r2SCAN meta-GGA gives SrNi$_{2}$Ga$_{5}$ in Immm, No. 71 a ΔH$_{f}$ of -0.46 eV per atom. r2SCAN+rVV10 gives Sc$_{5}$Ge$_{2}$Te$_{2}$ in Cmce, No. 64 (remark: the magnetic order is undecided) a maximum local magnetic moment of 0.37 μ_B, a saturation magnetic polarisation J$_{s}$ of 0.12 T, an unsigned degree of spin polarisation at E$_{F}$ of 15 % and a FM stabilisation energy against the most favourable competing order of 2 meV per magnetic atom. r2SCANh gives CaTiTeO$_{6}$ in P312, No. 149 a volume per atom of 12.7 Å^3/atom. r2SCAN meta-GGA gives Zr4ON in I41md an elongation of the equilibrium crystal shape of 1, an equilibrium crystal shape (ECS) flatness of 1.177, a relative area of the most exposed facet family in the Wulff construction of 64 %, an area-weighted mean surface energy from the Wulff construction of 1.79 J m⁻², a formation energy E$_{f}$ of 5 nm NPs of -1.431 eV per atom and an equilibrium morphology sphericity of 0.93. r2SCAN+rVV10 gives Ba$_{3}$BiP in P2$_{1}$/c, No. 14 a calculated bandgap of 0.88 eV. r2SCAN+rVV10 gives a (101) slab of CO (carbon monoxide) in Pnma, No. 62 a surface energy σ of 0.05 J m⁻². r2SCAN meta-GGA gives a (001) slab of HfZrO$_{4}$ (hafnium zirconate) in P2$_{1}$/c, No. 14 a surface energy σ of 1.54 J m⁻². r2SCAN meta-GGA gives PbSc$_{16}$Ge$_{15}$O$_{56}$ in R$\bar{3}$m, No. 166 a magnetic moment of 0.00 μ_B/atom.